{"formula": "Sb2ScAlO6", "sg": "R3m", "xc": "DFT (LDA)", "heat of formation [eV per atom]": -2.42}
{"formula": "Ga3La2Ca", "sg": "P4/mmm", "case": "+2.4% axial strain along [001] at fixed cross-section", "xc": "hybrid DFT (HSE06)", "remark": "without LO-TO splitting", "ω_max(Γ) [cm⁻¹]": 168}